First-principles data

According to r²SCAN, CaPt6B4 (P-3m1) has an elongation of the equilibrium crystal habit of 1.48, a degree of flatness of the equilibrium particle shape of 1, a Wulff area fraction of the main facet family of 28 %, an average surface energy γ_avg of the Wulff particle of 1.26 J/m2, a formation energy of a 5 nm nanoparticle of -0.294 eV/atom and a sphericity (Wulff construction) of 0.96.
According to r2SCAN+rVV10, orthorhombic GdTiO3 has an elongation of the equilibrium crystal habit of 1, a degree of flatness of the equilibrium particle shape of 1.01, a Wulff area fraction of the main facet family of 48 %, an average surface energy γ_avg of the Wulff particle of 1.636 J/m2, a formation energy of a 5 nm nanoparticle of -3.409 eV/atom and a sphericity (Wulff construction) of 0.95.
According to r²SCAN, Sc5Ga3 (C2/m) has an elongation of the equilibrium crystal habit of 1.01, a degree of flatness of the equilibrium particle shape of 1.113, a Wulff area fraction of the main facet family of 16 %, an average surface energy γ_avg of the Wulff particle of 1.38 J/m2, a formation energy of a 5 nm nanoparticle of -0.373 eV/atom and a sphericity (Wulff construction) of 0.97.
According to r²SCAN, LiY3Ga2 (P-3m1) has an elongation of the equilibrium crystal habit of 1, a degree of flatness of the equilibrium particle shape of 1.034, a Wulff area fraction of the main facet family of 17 %, an average surface energy γ_avg of the Wulff particle of 1.12 J/m2, a formation energy of a 5 nm nanoparticle of -0.288 eV/atom and a sphericity (Wulff construction) of 0.97.
At the r²SCAN level, Cr2P5O16 (P2/c) shows an elongation of the equilibrium crystal habit of 1.04, a degree of flatness of the equilibrium particle shape of 1.2, a Wulff area fraction of the main facet family of 32 %, an average surface energy γ_avg of the Wulff particle of 0.849 J/m2 and a formation energy of a 5 nm nanoparticle of -2.217 eV/atom.
According to r2SCAN+rVV10, AgCu2AsTe4 (I-42m) (remark: with most of the surface rearranged) has an elongation of the equilibrium crystal habit of 1.01, a degree of flatness of the equilibrium particle shape of 1, a Wulff area fraction of the main facet family of 29 %, an average surface energy γ_avg of the Wulff particle of 0.423 J/m2, a formation energy of a 5 nm nanoparticle of 0.068 eV/atom and a sphericity (Wulff construction) of 0.97.
According to r²SCAN, HfCuGa (P63mc) has an elongation of the equilibrium crystal habit of 1, a degree of flatness of the equilibrium particle shape of 1.119, an average surface energy γ_avg of the Wulff particle of 2.02 J/m2, a formation energy of a 5 nm nanoparticle of -0.210 eV/atom and a sphericity (Wulff construction) of 0.95.
According to r²SCAN, Ti6Sn5 (P63/mmc) has an elongation of the equilibrium crystal habit of 1, a degree of flatness of the equilibrium particle shape of 1.129, an average surface energy γ_avg of the Wulff particle of 1.32 J/m2, a formation energy of a 5 nm nanoparticle of -0.194 eV/atom and a sphericity (Wulff construction) of 0.94.
At the r²SCAN level, Cu3Cl4 (I-42m) shows an elongation of the equilibrium crystal habit of 1, a degree of flatness of the equilibrium particle shape of 1.036, a Wulff area fraction of the main facet family of 33 %, an average surface energy γ_avg of the Wulff particle of 0.19 J/m2, a formation energy of a 5 nm nanoparticle of -0.661 eV/atom and a sphericity (Wulff construction) of 0.96.
At the r²SCAN level, Hf6IrN4 (Cmcm) shows an elongation of the equilibrium crystal habit of 1.12, a degree of flatness of the equilibrium particle shape of 1.03, a Wulff area fraction of the main facet family of 39 %, an average surface energy γ_avg of the Wulff particle of 1.99 J/m2, a formation energy of a 5 nm nanoparticle of -1.384 eV/atom and a sphericity (Wulff construction) of 0.91.
At the r²SCAN level, SrNiZn (C2/m) shows an elongation of the equilibrium crystal habit of 1.11, a degree of flatness of the equilibrium particle shape of 1.36, a Wulff area fraction of the main facet family of 33 %, an average surface energy γ_avg of the Wulff particle of 0.70 J/m2, a formation energy of a 5 nm nanoparticle of -0.017 eV/atom and a sphericity (Wulff construction) of 0.90.
At the r2SCAN+rVV10 level, HfTiN2 (R-3m) shows an elongation of the equilibrium crystal habit of 1, a degree of flatness of the equilibrium particle shape of 1.01, a Wulff area fraction of the main facet family of 98 %, an average surface energy γ_avg of the Wulff particle of 1.871 J/m2, a formation energy of a 5 nm nanoparticle of -1.792 eV/atom and a sphericity (Wulff construction) of 0.81.